Calculated properties

- hexagonal germanium dioxide, Y_Ge, net spin moment: 1 μB for charge 0, 0 μB for charge -1: HSE06 hybrid DFT (remark: the same atoms are lower as another defect; one vibration describes it poorly; such values missed their lab check) Huang-Rhys parameter for charge state 0, from the relaxed geometry of charge state -1 52, effective vibrational energy ħΩ of the charge 0 state along the 0/-1 configuration coordinate 16 meV, Huang-Rhys parameter for charge state -1, from the relaxed geometry of charge state 0 88, effective vibrational energy ħΩ of the charge -1 state along the 0/-1 configuration coordinate 20 meV, spectral width of the emission at T = 0 K (e⁻ capture, initial q = 0) 0.47 eV
- SiHCl2 adsorbed on Si-terminated PtSi(011) (axes b < a < c) precovered with 3.8 CH3 per nm², surface cell area 1.58 nm²: r²SCAN+rVV10//rev-vdW-DF2 (remark: the same calculation in rev-vdW-DF2 missed its lab check on clean surfaces) ΔE_form with HCl, SiH4 and H2 gases as the energy reference -2.87 eV, coverage-induced change in adsorption energy from the clean surface (positive if weaker) -0.02 eV
- gaseous Cr(C6H6)⁺, sextet, cation of: (benzene)chromium: ωB97X-D3(BJ) vibrational zero-point energy 2.799 eV
- S(ads) on the Ru (10-11) facet, 1.5 S/nm², most stable site: rev-vdW-DF2 maximum host-atom displacement Δr_max 0.08 Å, energy penalty for host lattice deformation 0.13 eV
- perovskite-phase BaZrO3 with 1 gallium and 1 tantalum co-substituted for zirconium in every 8 formula units, zero-stress geometry in P4/m, lowest-energy atomic arrangement found, axes chosen so that apc ≤ bpc ≤ cpc: PBEsol on r²SCAN+rVV10 geometries (remark: not checked against measurements; its symmetry isn't settled) average Born effective charge of Ta along the a axis 7.37 e, avg. Ta Born effective charge (BEC, bb component) 7.32 e, mean Born effective charge Z*cc of Ta 7.32 e, average Born effective charge of Ga along the a axis 3.91 e, avg. Ga Born effective charge (BEC, bb component) 3.96 e, mean Born effective charge Z*cc of Ga 3.96 e
- ZrSiO4 (I41/amd), Cr on Zr's site: r2SCAN meta-GGA shortest Cr–O bond length, q = -2 2.12 Å, displacement of Cr from the lattice site in charge state -2 0.02 Å
- ScCp2Cl adsorbed on Al/Sc-terminated Al3Sc(111) precovered with 15.3 Al per nm², surface cell area 2.03 nm²: r²SCAN+rVV10//rev-vdW-DF2 (remark: the same calculation in rev-vdW-DF2 missed its lab check on clean surfaces; the surface itself rearranges; the layer rearranges into a higher form than its reference, and a lower one may exist) binding energy to the surface (negative if bound) -1.57 eV
- fluorinated m-HfO2(001) with 7.6 bridging F/nm², surface Hf atom (bonded to 4 O and 2 F, and to O of the adsorbate; 0.9 Å below the adsorbate-free surface's top heavy atom) beside intact adsorbed hexafluoroacetylacetone (enol), adsorbed at an areal density of 0.95/nm²: r²SCAN+rVV10 (remark: one of several forms of this termination; the surface is metastable, as it has a lower form; at best metastable, as a reacted form is lower) shortest Hf–O bond length 1.94 Å, maximum bond distance r_max(Hf–O) 2.41 Å, shortest Hf–F bond length 2.09 Å, maximum bond distance r_max(Hf–F) 2.19 Å, hafnium–oxygen bond distance to the adsorbate 2.06 Å